First-principles data

According to r²SCAN, intermetallic Pd₆PtCu₅ (space group P2/m) has a volume of 13.6 Å³ per atom.
At the r2SCAN+U level, CsK2Mn3(P2O7)2Cl (space group P2/c) shows a stiffness matrix element C44 of 21.6 GPa, a stiffness matrix element C55 of 25.1 GPa, a stiffness matrix element C66 of 26.4 GPa, a stiffness matrix element C15 of 1.8 GPa, a stiffness matrix element C25 of -4.1 GPa and a stiffness matrix element C35 of -3.3 GPa.
According to r2SCAN+U, Y4CoCr3O12 (space group P-1) has a μ0M of 0.16 T.
According to r²SCAN, Mn₄GaSiC₂ (space group P6̄m2) has an EFG tensor eigenvalue Vzz for Ga of -9.53 ×10²¹ V/m², a (Vxx − Vyy)/Vzz at the Ga site of 0.00, a Ga quadrupolar coupling magnitude of 39.4 MHz, a maximum gallium nuclear quadrupole resonance (NQR) frequency of 19.7 MHz, an EFG tensor eigenvalue Vzz for Si of -6.25 ×10²¹ V/m² and a (Vxx − Vyy)/Vzz at the Si site of 0.00.
At the HSE06 level, Sr4SbSe2Cl (space group I4/mmm) shows a computed energy band gap of 1.70 eV.
At the r²SCAN level, PbHfV₂O₈ (lead hafnium vanadium oxide) (space group P3̄m1) shows an energy separation between the two highest valence bands of 0.06 eV.
At the r²SCAN level, Ti₆Bi₂As (titanium bismuth arsenide) (space group P6̄2m) shows a spectral width of the hyperbolic regime of 0.00 eV and an average interband ε₂ between 800 and 2500 nm of 39.
At the r2SCAN shifted to the HSE06 gap level, NaGa(SeO₃)₂ (space group Pnma) shows a direct absorption onset at α = 1 μm⁻¹ of 5.45 eV, a computed absorption onset energy minus bandgap of 0.40 eV, a direct absorption onset at α = 10 μm⁻¹ of 5.77 eV, an α_dir(589 nm) of 0.00 per μm and an ideal PCE at 0.5 μm absorber thickness (direct transitions only) of 0.0 %.
According to r²SCAN, K₂InSi₄O₁₀(OH) (space group P2₁/m) has a H–O nearest-neighbor distance of 0.97 angstrom, a Si–O nearest-neighbor distance of 1.57 angstrom, an In–O nearest-neighbor distance of 2.12 angstrom and a K–O nearest-neighbor distance of 2.73 angstrom.
At the r2SCAN+rVV10 level, C8H8N4S (space group P-1) shows a bulk modulus B of 15 GPa.
At the r²SCAN level, ordered Hf₀.₅Zr₀.₅Pt₂Al (space group P6̄m2) shows a density of states at the Fermi energy of 0.48 per eV per atom.
According to r²SCAN, LuCu₆O₈ (lutetium copper oxide) (space group Fm3̄m) has a solar absorptance αs (opaque) of 74 %, a light transmittance τv of a 10 nm layer of 67 % and an average interband ε₂ between 800 and 2500 nm of 8.1.
At the r2SCAN+rVV10 level, intermetallic Sc₃Bi₂ (space group P4/m) shows a mean net atomic charge of Sc from Bader analysis of 1.27 e and a mean net atomic charge of Bi from Bader analysis of -1.91 e.
At the r2SCAN+rVV10 level, Sc(OH)₂Cl (space group P2₁/m) shows an O–H nearest-neighbor distance of 0.97 angstrom, a Sc–O nearest-neighbor distance of 2.16 angstrom and a H–Cl nearest-neighbor distance of 2.44 angstrom.
At the r²SCAN level, intermetallic BaSrZnIn (space group F4̄3m) shows a Ba–In nearest-neighbor distance of 3.54 angstrom, a Ba–Zn nearest-neighbor distance of 3.54 angstrom and a Sr–Zn nearest-neighbor distance of 3.54 angstrom.
According to r2SCAN+U, Rb₂PuF₆ (rubidium plutonium fluoride) (space group P3̄m1) has an on-site magnetic moment m_Pu of 3.50 μB.